Simulation summary

DFT (r2SCAN) run on excess Au atom dissolved in fluorosilicate glass (SiOF) at 7% F, charge state -1, averaged over the lowest-energy site in each cell (remark: this method missed its lab check; the glass is a bond-switching model) finished: first-neighbour distance of the Au atom = 2.35 Å